NbRu2Zn in Fm-3m; MACE-MPA-0 (machine-learned potential); longitudinal speed of sound in a polycrystal: 6.082 km/s; transverse speed of sound in a polycrystal: 3.212 km/s; elastic Debye temperature: 432.8 K
Rh2CoGe in I4/mmm; r²SCAN (remark: doubtful: it relaxed to a cell whose proportions differ from the given one's by over 8%); longitudinal speed of sound in a polycrystal: 5.463 km/s; transverse speed of sound in a polycrystal: 2.617 km/s; elastic Debye temperature: 370.8 K
MgZn3Se4 in P-43m; PET-OMAD-S (machine-learned potential); longitudinal speed of sound in a polycrystal: 4.300 km/s; transverse speed of sound in a polycrystal: 2.218 km/s; elastic Debye temperature: 258.9 K
La3Ag3Bi4 in I-43d; MACE-MPA-0 (machine-learned potential); longitudinal speed of sound in a polycrystal: 3.167 km/s; transverse speed of sound in a polycrystal: 1.767 km/s; elastic Debye temperature: 192.2 K
Ba2ReNiO6 in Fm-3m; CHGNet 0.3.0 (machine-learned potential); longitudinal speed of sound in a polycrystal: 4.576 km/s; transverse speed of sound in a polycrystal: 2.160 km/s; elastic Debye temperature: 303.4 K
C15b MgLuNi4; PET-OMat-S (machine-learned potential); longitudinal speed of sound in a polycrystal: 5.015 km/s; transverse speed of sound in a polycrystal: 2.729 km/s; elastic Debye temperature: 377.9 K
Sc4CSeS2 in Cccm; GGA-PBEsol; longitudinal speed of sound in a polycrystal: 6.952 km/s; transverse speed of sound in a polycrystal: 4.118 km/s; elastic Debye temperature: 531.0 K
MoCr4Mg in F-43m; PET-OMat-S (machine-learned potential); longitudinal speed of sound in a polycrystal: 6.707 km/s; transverse speed of sound in a polycrystal: 3.607 km/s; elastic Debye temperature: 505.3 K
MgZr3N in Pm-3m; MACE-MPA-0 (machine-learned potential); longitudinal speed of sound in a polycrystal: 6.103 km/s; transverse speed of sound in a polycrystal: 3.382 km/s; elastic Debye temperature: 423.9 K
NaBaHgBi in F-43m; PET-OMAD-S (machine-learned potential); longitudinal speed of sound in a polycrystal: 2.383 km/s; transverse speed of sound in a polycrystal: 1.264 km/s; elastic Debye temperature: 132.2 K
WPd3 in Pm-3n; PET-OMat-S (machine-learned potential); longitudinal speed of sound in a polycrystal: 4.633 km/s; transverse speed of sound in a polycrystal: 2.059 km/s; elastic Debye temperature: 277.9 K
Ga5AlP2As4 in Pmm2; GGA-PBEsol; longitudinal speed of sound in a polycrystal: 5.388 km/s; transverse speed of sound in a polycrystal: 3.122 km/s; elastic Debye temperature: 369.2 K
RuPt3 in Pm-3m; PET-OMat-S (machine-learned potential); longitudinal speed of sound in a polycrystal: 4.242 km/s; transverse speed of sound in a polycrystal: 2.054 km/s; elastic Debye temperature: 277.7 K
Ru2FeAl in Fm-3m; MACE-MPA-0 (machine-learned potential) (remark: not the ground state); longitudinal speed of sound in a polycrystal: 6.609 km/s; transverse speed of sound in a polycrystal: 3.613 km/s; elastic Debye temperature: 504.4 K
TaP in Fm-3m; r²SCAN; longitudinal speed of sound in a polycrystal: 5.347 km/s; transverse speed of sound in a polycrystal: 2.852 km/s; elastic Debye temperature: 376.0 K
Fe3CoPtNi7 in Pmmm; r²SCAN; longitudinal speed of sound in a polycrystal: 5.903 km/s; transverse speed of sound in a polycrystal: 3.230 km/s; elastic Debye temperature: 477.0 K